Simulation summary

Compound  Symmetry  System  Method  Remark  Result
SiC  #186  recoiling Si atom, 4H polytype, on one of the polytype's inequivalent sites, bonded to 4 C, 192-atom cell at 0 K, kicked along [0 1 -1 0.21], 68° from pointing at a bonded neighbour, on a line that passes 1.7 Å from the Si atom 2.6 Å ahead  r2SCAN molecular dynamics  not checked against measurements; from the kinematics of one head-on collision with a free atom  lowest Xe ion impact energy that can deliver the threshold recoil for any residual damage 40.8 eV; knock-on threshold Eth (incident electron energy, any stable defect) 245 keV
the reaction Ru(chd)(CO)* → Ru(chd)* + CO* on Ru(0001)  -  chd: 1,3-cyclohexadiene  rev-vdW-DF2  this method missed its lab check  activation barrier relative to the adsorbed reactant 0.49 eV
amorphous oxide of In and Zn in the atomic ratio 1:5  -  Zn atom (bonded to 4 O; 3.60 Å from the defect) at an O vacancy holding one H (charge +1; as H on metal; the missing O was bonded to 3 In; nearest metals In at 2.1 Å, In at 2.2 Å, In at 2.9 Å, In at 3.5 Å and Zn at 3.6 Å)  DFT (r2SCAN)  not checked against measurements; a learned potential made the glass; without the cell's charged background, about 0.2 eV higher per unit of positive charge; with the core hole its sign may differ  initial-state Zn 1s core-level binding energy shift relative to the Zn average in the defect-free film 0.27 eV; Zn 1s binding energy shift without final-state effects, relative to the same atom in the absence of the defect 0.16 eV
amorphous In-Ga-Zn-O (In:Ga:Zn = 2:1:2)  -  O atom (bonded to 2 In and 2 Zn; to 2 In and 1 Zn without the defect; 2.98 Å from the defect) at an O vacancy holding one H (charge -1; as H on metal; the missing O was bonded to 1 In, 1 Ga and 2 Zn; nearest metals Ga at 1.5 Å, In at 1.9 Å, Zn at 2.2 Å, In at 3.0 Å and In at 3.6 Å)  DFT (r2SCAN)  not checked against measurements; a learned potential made the glass; metals trap two of the electrons, and in HSE06 such forms are almost never as stable as charge +1; without the cell's charged background, about 0.2 eV higher per unit of positive charge; with the core hole its sign may differ  initial-state O 1s core-level binding energy shift relative to the O average in the defect-free film -0.71 eV; O 1s binding energy shift without final-state effects, relative to the same atom in the absence of the defect -0.12 eV
amorphous In-Ga-Zn oxide (In:Ga:Zn = 1:3:6)  -  mean spectrum of 8 random O atoms, defect-free, quenched sample 4, 1 eV broadening, energy scale calibrated to ZnO's measured peak  r2SCAN with a full core hole  such values missed their lab check; a learned potential made the glass  O K-edge onset energy (σ = 0.25 Mb) 532.19 eV; center of gravity of the O K-edge absorption from 528 to 548 eV 538.58 eV; position of the only O K-edge absorption peak 535.4 eV
In5Bi3  #140  r2SCAN structure  PBEsol + Boltzmann transport with a constant mean free path  not checked against measurements; without dispersion, so weakly bound layers or chains may lie too far apart  transverse orbital magnetoresistance Δρ/ρ at Bλ = 100 T nm (averaged over three axes) 11 %; transverse orbital magnetoresistance Δρ/ρ at Bλ = 1000 T nm (averaged over three axes) 190 %; longitudinal Lorentz-force magnetoresistance Δρ/ρ0 (three-axis mean, B × mean free path = 100 T nm) 6.6 %; longitudinal Lorentz-force magnetoresistance Δρ/ρ0 (three-axis mean, B × mean free path = 1000 T nm) 62 %
gaseous ZnBrI  -  name: bromoiodozinc  binary-encounter-Bethe (BEB) theory on Hartree-Fock orbitals with an ωB97M-V threshold  not checked against measurements  10 eV total electron ionisation (EI) cross-section 0.0154 Å²; 12 eV total electron ionisation (EI) cross-section 0.931 Å²; 15 eV total electron ionisation (EI) cross-section 3.21 Å²; 20 eV total electron ionisation (EI) cross-section 6.24 Å²; 30 eV total electron ionisation (EI) cross-section 9.51 Å²; 50 eV total electron ionisation (EI) cross-section 11.6 Å²
isolated Ar⁰–Se⁰ atom pair  -  lowest electronic state found, the interaction energy over the bare nuclei's repulsion  scalar-relativistic r2SCAN  not checked against measurements  screening function φ(1.1 Å) 0.00946; screening function φ(1.2 Å) 0.00675; screening function φ(1.3 Å) 0.00477; screening function φ(1.4 Å) 0.00335; screening function φ(1.5 Å) 0.00235; screening function φ(1.6 Å) 0.00166
wurtzite Al0.75Sc0.25N co-doped with Mg on 4.17% of cation sites and O on 4.17% of anion sites  -  stress-free, one quasi-random Al34Sc12Mg2N46O2 cell  hybrid DFT (HSE06)  -  ε11^S (static, ⊥ c) 8.87; κ33 (static, fixed strain) 12.07
surface reaction CNH_ads → CN_ads + H_ads on single-crystal Rh(111)  -  -  RPBE//rev-vdW-DF2  -  activation barrier relative to the adsorbed reactant 1.21 eV
gas-phase ion-pair formation e⁻ + RuCp(SiH3)(CO)2 → RuCp(SiH3)(CO)⁻ (rearranged) + CO⁺ + e⁻  -  -  B2GP-PLYP-D3(BJ)//ωB97X-D3(BJ)  not checked against measurements  thermodynamic threshold energy at 0 K 14.85 eV
amorphous oxide of Ga and Zn in the atomic ratio 1:1  -  Zn atom (bonded to 4 O; 2.03 Å from the defect) at an O vacancy (charge +2; the missing O was bonded to 1 Ga and 3 Zn; nearest metals Zn at 2.0 Å, Zn at 2.3 Å, Zn at 2.5 Å, Ga at 3.2 Å and Ga at 3.2 Å)  DFT (r2SCAN)  such values missed their lab check; a learned potential made the glass; includes a lasting rearrangement of the glass  C_Q (e²qQ/h) of ⁶⁷Zn 52.6 MHz; quadrupolar asymmetry parameter ηQ 0.18
wurtzite Al0.75Sc0.25N co-doped with Hf on 8.33% of cation sites and C on 8.33% of anion sites  -  stress-free, one quasi-random Al32Sc12Hf4C4N44 cell, lowest unconstrained path found for polarization reversal in 48 formula units  HSE06 on r2SCAN+rVV10 geometries  -  calculated bandgap (at the transition state) 3.1 eV
amorphous In-Ga-Zn-O (In:Ga:Zn = 1:1:2)  -  O atom (bonded to 1 In, 1 Ga and 2 Zn; to 1 Ga and 3 Zn without the defect; 3.28 Å from the defect) at an O vacancy holding one H (charge +1; as H on metal; the missing O was bonded to 1 In, 1 Ga and 2 Zn; nearest metals Zn at 1.6 Å, In at 2.0 Å, Ga at 2.5 Å, Zn at 3.1 Å and Zn at 3.3 Å)  LAK on r2SCAN geometries  such values missed their lab check; a learned potential made the glass; includes a lasting rearrangement of the glass  C_Q (e²qQ/h) of ¹⁷O -2.74 MHz
P42/mnm SnO2 with [Sb_Sn] = 1.7×10²¹ cm⁻³ (6.25% of Sn sites)  -  periodic array of neutral dopants, at the undoped r2SCAN lattice, no spin-orbit coupling  LAK on r2SCAN geometries  not checked against measurements  VBM energy of the doped crystal relative to the pristine VBM, after alignment at the host cores -0.064 eV; remaining spectral weight at the top of the valence band 98 %; Sb-projected weight of the valence-band edge 0.0 %; doping-induced conduction band edge shift (aligned at the host cores) -0.266 eV; Bloch character retained by the conduction band edge 97 %; atom-projected weight of Sb at the conduction band edge EC 7.8 %
F-43m GaAs host with magnesium incorporated at 3.12% of the gallium lattice positions (6.9×10²⁰ cm⁻³)  -  periodic array of neutral dopants, at the undoped r2SCAN lattice, no spin-orbit coupling  TASK on r2SCAN geometries  not checked against measurements  Fermi velocity relative to that of the undoped band, corrected for supercell zone folding 0.95; unfolded spectral weight at the Fermi level 95 %; Mg character of the band at the Fermi surface 0.5 %; fraction of the band on the replaced host atom prior to doping, at the Fermi surface 0.8 %